DFT results

Calculations on AgCu2Sn in I-4m2 (on the lattice of AgCu2Al) with r²SCAN yield a basal-plane ρλ of 9.856 10⁻¹⁶ Ω m² and a bulk resistivity × MFP, c direction of 9.842 10⁻¹⁶ Ω m².
Calculations on Pt3Cu in I4/mmm with r²SCAN yield a basal-plane ρλ of 6.963 10⁻¹⁶ Ω m² and a bulk resistivity × MFP, c direction of 9.753 10⁻¹⁶ Ω m².
With PBEsol, we obtain for Ti₃TaIn₂ in P4/mmm a basal-plane ρλ of 13.52 10⁻¹⁶ Ω m², a Hill-averaged Poisson ratio of 0.302, an aggregate compressional wave velocity VP of 4.753 km/s, a polycrystalline transverse sound velocity of 2.533 km/s and a Debye temperature from elastic wave velocities of 321.2 K.
Calculations on RuRh₃ in P4/mmm with r²SCAN yield a basal-plane ρλ of 3.553 10⁻¹⁶ Ω m² and a bulk resistivity × MFP, c direction of 4.497 10⁻¹⁶ Ω m².
Calculations on fcc aluminum (-3.6% uniaxial deformation along [111], cell otherwise fixed) with PBEsol yield a basal-plane ρλ of 4.879 10⁻¹⁶ Ω m² and a bulk resistivity × MFP, c direction of 5.372 10⁻¹⁶ Ω m².
Calculations on TiRh₂Pd in P4/mmm with r²SCAN yield a basal-plane ρλ of 7.958 10⁻¹⁶ Ω m² and a bulk resistivity × MFP, c direction of 9.217 10⁻¹⁶ Ω m².
Calculations on Pt₂Au in P-3m1 with AM05 yield a basal-plane ρλ of 4.954 10⁻¹⁶ Ω m² and a bulk resistivity × MFP, c direction of 8.064 10⁻¹⁶ Ω m².
With r²SCAN, we obtain for CoPdSn₂ in P-3m1 (at the lattice parameters of CoCuSn₂) a basal-plane ρλ of 7.354 10⁻¹⁶ Ω m² and a bulk resistivity × MFP, c direction of 17.53 10⁻¹⁶ Ω m².
Calculations on MgRh₂PtB in P4/mmm with PBEsol yield a basal-plane ρλ of 9.863 10⁻¹⁶ Ω m², a bulk resistivity × MFP, c direction of 12.66 10⁻¹⁶ Ω m², a Hill-averaged Poisson ratio of 0.298, an aggregate compressional wave velocity VP of 5.515 km/s, a polycrystalline transverse sound velocity of 2.961 km/s and a Debye temperature from elastic wave velocities of 412.2 K.
Calculations on Ti₂Ag in I4/mmm with PBEsol yield a basal-plane ρλ of 16.27 10⁻¹⁶ Ω m² and a bulk resistivity × MFP, c direction of 9.894 10⁻¹⁶ Ω m².
Calculations on Zn₂RuGa₃ in R-3m with PBEsol yield a basal-plane ρλ of 18.66 10⁻¹⁶ Ω m², a bulk resistivity × MFP, c direction of 20.72 10⁻¹⁶ Ω m², a Hill-averaged Poisson ratio of 0.298, an aggregate compressional wave velocity VP of 4.721 km/s, a polycrystalline transverse sound velocity of 2.531 km/s and a Debye temperature from elastic wave velocities of 338.1 K.
With r²SCAN, we obtain for Nb₂AuC in R-3m a basal-plane ρλ of 9.441 10⁻¹⁶ Ω m² and a bulk resistivity × MFP, c direction of 17.73 10⁻¹⁶ Ω m².